Calculated properties

When outward diffusive transport of F at the mixed Co–Si termination of CoSi(100) (the most weakly bound atom of an adsorbed layer of 5.1 F atoms/nm² (4 per cell), with the others left on the surface, from its most stable site 2.15 to 4.3 Å deep to that up to 2.15 Å deep) is calculated with rev-vdW-DF2 (remark: not checked against measurements; metastable, as a structure with a displaced host atom lies lower; the saddle leads to a state with a displaced host atom; not the effective barrier, as the route passes a lower minimum that would trap the atom), the energy of the saddle point relative to the starting site, without zero-point energy is 0.52 eV.

We ran harmonic transition-state theory on rev-vdW-DF2 on the reaction Rh(acac)(CO)2* → Rh(CO)2* + acac* on Rh(211) precovered with 1.7 acac per nm² (1.78 nm² cell, acac: acetylacetonate) (remark: this method missed its lab check on clean surfaces' barriers; any barrier to entering the layer is left out; may be too fast, as any rise to the separated fragments isn't counted) and found that its log10(reaction probability per collision from the gas) at 300 °C, site blocking by the layer ignored is 0.0.

When a tungsten substitutional on aluminum in Al3InP4 [P-43m] (an ordered alloy) is calculated with r2SCAN (remark: this charge state isn't settled), the Bader charge of the W atom in charge state 0 is 1.05 e and the Bader charge of the W atom in charge state -1 is 0.88 e.

When an In atom (bonded to 5 O; to 6 O without the defect; 2.44 Å from the defect) at an O vacancy with one H 2.7 Å away (charge -1; as H on metal; the missing O was bonded to 3 In and 1 Zn; the metals nearest to the vacant site are In at 1.5 Å, In at 2.1 Å, Zn at 2.2 Å, In at 2.4 Å and In at 3.7 Å) in In-Zn-O in the amorphous phase (In:Zn at. ratio 2:1) is calculated with LAK on r2SCAN geometries (remark: such values missed their lab check, which had only other elements; a learned potential made the glass; it may ionize in a larger cell; metals trap two of the electrons, and in HSE06 such forms are almost never as stable as charge +1), the indium-115 quadrupolar coupling C_Q is 220 MHz.